crystal & symmetry & system & observed & functional & remark & result \\
\hline
CsGaS₂-mC16(001) slab & - & t_film = 8.3 Å & - & PBEsol & - & theoretical energy gap 2.72 eV \\
ScBiSb₂Se₃Te₃ & Pm, monoclinic & - & - & r2SCAN0 & - & theoretical energy gap 1.96 eV \\
SnSSe & - & atomically thin sheet & - & LDA & doubtful & electron affinity (EA) 5.58 eV \\
Ga₄Se₃S & Cm, monoclinic & atomically thin sheet, 4L & - & LDA & - & theoretical energy gap 1.07 eV \\
Co & Fm-3m & (110) surface, 6.2 Å film & Co (Fm-3m): mean surface energy = 2.282 J/m² (high temperature, near melting point) & PBE & - & surface formation energy 2.45 J/m² \\
Si₃C & R3m, rhombohedral & Mg(Si) center (next to 3 C), 1 of 21 replaced & - & SCAN & doubtful: it includes the strain energy of another functional's geometry & ΔE_sub -1.26 eV \\
Mo (molybdenum) & - & film, in (110) orientation,, thickness of about 9 Å, with substitution of the outermost Mo by Fe & - & r2SCAN & - & total magnetic moment per atom 1.41 μ_B/atom \\
Zr₄PtZn intermetallic & C2/m, monoclinic & (100) slab, t_film = 16.3 Å & - & LDA & doubtful: it includes the strain energy of another functional's geometry & surface formation energy 2.49 J/m² \\
HfNbW4Zr2Si8 & Pm & - & - & PBEsol & - & electronic density of states near the Fermi level (within about 0.4 eV) 0.513 states/eV per atom; mixing energy relative to HfW₂ZrSi₄ and NbW₂ZrSi₄ in the Pm structure 0.895 meV per atom \\
rutile titanium(IV) oxide(110) slab & P4₂/mnm, tetragonal & t_film = 16.2 Å & TiO2 (rutile, P42/mnm): electron affinity = 3.9 eV (approximate) & r2SCAN+rVV10 & - & electron affinity (EA) 5.60 eV \\
ReNCl₄ (rhenium nitride tetrachloride) & I4, tetragonal & V(Re)⁰ center, 24-atom supercell, referenced to the pure elements & - & PBE & doubtful: it includes the strain energy of another functional's geometry & formation energy 5.38 eV \\
diamond-cubic germanium(110) slab & Fd3̄m, cubic & H-terminated 4.0 Å slab & - & rSCAN & - & theoretical energy gap 2.12 eV \\
antifluorite disodium telluride & - & Na(Te)⁰ center, Te-rich limit, 24-atom supercell & - & PBE & doubtful: it includes the strain energy of another functional's geometry & formation energy 6.07 eV \\
magnesium cadmium mercury selenide MgCdHg₂Se₄ & Pmm2, orthorhombic & - & - & PBE & - & theoretical HOMO-LUMO gap 0.135 eV \\
gallium aluminum nitride GaAlN₂ & P3m1, trigonal & V(N)⁰ center (next to 4 Al), referenced to the elemental phases, 32 atoms per supercell, biaxial ε_∥ = +1.6% in (0001) & - & PBEsol & - & formation energy 5.66 eV \\
CaAs₂O₆ & P3̄1m, trigonal & - & a = 4.83, c = 5.08 Å (PbSb2O6 type) & r2SCAN & - & length of lattice vector a 4.848 Å; c-axis lattice parameter 5.106 Å \\
Cu2Sb & P4/nmm & Ag substituting for Cu (12-fold site), under -1.5% of biaxial strain in the (001) plane, 1 in 16 & - & PBE+D3(BJ) & doubtful: it includes the strain energy of another functional's geometry & ΔE_sub 0.42 eV \\
scandium indium nitride ScInN₂ & Pmmn, orthorhombic & - & - & PBE & - & average volume per atom 12.4 Å³ per atom \\
gallium aluminum phosphide GaAl₂P₃ & P3m1, trigonal & - & - & LDA & - & polycrystalline shear modulus in the Voigt-Reuss-Hill approximation 51.53 GPa; Hill-averaged Young's modulus 129.6 GPa; C11 167.8 GPa; C12 55.41 GPa; C13 44.77 GPa; C33 177.7 GPa \\
chalcopyrite lithium indium ditelluride & I4̄2d, tetragonal & - & band gap = 1.46 eV (chalcopyrite) & r2SCAN & - & theoretical minimum direct band gap 1.822 eV \\
cadmium mercury telluride Cd₂Hg₅Te₇ & R3m, rhombohedral & In(Hg) center (site 3 of 5), 6.67% In doping & - & PBEsol & doubtful & c-axis lattice parameter 78.79 Å \\
Mo₂WS₃Se₃ & - & atomically thin sheet & - & PET-OMat-S+D3(BJ) (machine-learned potential) & doubtful: the cell and its end members may not have kept one structure & mixing energy relative to isostructural WSSe and MoSSe sheets 0.660 meV per atom \\
ε-zirconium(II) hydride & - & N(H) center, 1 of 32 replaced & - & SevenNet-0 (machine-learned potential) & - & ΔE_sub -0.71 eV \\
NbPt₂ intermetallic & Immm, orthorhombic & (010) slab, t_film = 5.9 Å & - & PBEsol & - & surface formation energy 3.08 J/m² \\